1. MgLa₂FeSe₃S₃ (R3, No. 146): rMS-RPBEl (remark: doubtful: it includes the strain energy of another functional's geometry) formation energy referenced to the R3̄ phases of MgLa₂FeS₆ and MgLa₂FeSe₆ 7.734 meV/atom
2. Ni₉AlGe₂ (P4/mmm, No. 123), neutral Vac(Al) defect, 48-atom supercell: r2SCAN near-Fermi-level density of states (DOS, window half-width ≈ 0.4 eV) 0.635 states/eV per atom, spin polarization near the Fermi level -38.99 %, total spin moment per cell 8.308 μB, highest spin moment of any atom 0.491 μB
3. Mg₃Pd₃In (R3̄m, No. 166): r2SCAN lattice parameter along the a axis 8.956 Å, c-axis lattice parameter 5.488 Å
4. FePt₂Au₃ (Cm, No. 8): r2SCAN near-Fermi-level density of states (DOS, window half-width ≈ 0.4 eV) 0.613 states/eV per atom, spin polarization near the Fermi level -43.69 %, highest spin moment of any atom 3.361 μB, formation energy referenced to the C2/m phases of FePt₅ and FeAu₅ 23.16 meV/atom
5. AgBSe2 (P-1): r2SCAN+D3(BJ) calculated E_gap 1.17 eV
6. Na₂FeBr₄ (Cmmm, No. 65), Se(Br) defect (4-fold site), on 1 of 16 sublattice sites: LDA total spin moment per cell 17 μB, highest spin moment of any atom 3.640 μB
7. Sr₂CoO₂Br₂ (I4/mmm, No. 139), N(O) defect, on 1 of 10 sublattice sites: BEEF-vdW near-Fermi-level density of states (DOS, window half-width ≈ 0.4 eV) 0.272 states/eV per atom, spin polarization near the Fermi level -66.94 %, total spin moment per cell 12.88 μB, highest spin moment of any atom 2.229 μB
8. BaMgLa₂O₅ (Immm, No. 71), neutral Vac(La) defect, 45-atom supercell: DD-r2SCANH calculated largest eigenvalue gap in the neighborhood of the Fermi level 2.054 eV, total spin moment per cell 3 μB, highest spin moment of any atom 0.606 μB
9. Ti₄RuFe₃ (P4/mmm, No. 123): r2SCAN near-Fermi-level density of states (DOS, window half-width ≈ 0.2 eV) 0.223 states/eV per atom
10. La₂Ga₂Te₂SeS (Pm, No. 6): PET-MAD-S 1.6+D3(BJ) (machine-learned potential) average volume per atom 26.8 Å³/atom
11. moissanite-6H (silicon carbide), Fe(Si) defect (site 3 of 3), on 1 of 24 sublattice sites: r2SCAN lattice parameter along the a axis 3.080 Å, c-axis lattice parameter 15.12 Å, doped-site bond distance d_avg, averaged over the 4 nearest neighbours 1.901 Å, change in cell volume per atom 0.166 %
12. Ti₃Ta₃Si₄ (C2, No. 5), Sb(Si) defect (site 3 of 3), on 1 of 12 sublattice sites: r2SCAN+SOC near-Fermi-level density of states (DOS, window half-width ≈ 0.4 eV) 0.345 states/eV per atom